At the HSE level, Fr2Cs3HBr4 (space group Cm) (remark: doubtful: it includes the strain energy of another functional's geometry) shows a mixing enthalpy with respect to I4/m Fr5HBr4 and I4/m Cs5HBr4 of 0.814 meV atom⁻¹.